InGaZnO4 in a low-density amorphous state at 5.24 g/cm³, O atom (of a hydroxyl; neighbours Zn at 2.15 Å (which has 5 O), In at 2.21 Å (6 O), In at 2.31 Å (5 O); H at 0.967 Å; 0.97 Å from the defect) at interstitial H (charge -1; as a hydroxyl; nearest metals Zn at 2.6 Å, In at 2.7 Å, In at 2.7 Å, Ga at 3.0 Å and Ga at 3.3 Å)
functional: r2SCAN ΔSCF
remark: a learned potential made the glass; metals trap two of the electrons, and in HSE06 such forms are almost never as stable as charge +1; includes a lasting rearrangement of the glass; without the cell's charged background, about 0.2 eV higher per unit of positive charge
core-electron binding energy shift ΔCEBE of O 1s from the O mean in the defect-free film: 1.45 eV